DFT results

Compound; System; Theory; Remark; I_IR per cell (E ⊥ surface) [km/mol]
hydroxylated α-cristobalite SiO2(101) (single silanols, 4.9 OH/nm²); band of the bend of OH bonded to Si (one mode per cell) at the reacting site after the step O-HfCl3* + MeOH → O-HfCl2(OMe)* + HCl (earlier: HfCl4 binds at O-H and loses Cl as HCl), 1.6 nm² cell; DFT (PBEsol); "not checked against measurements; the product may have lower forms"; 0.9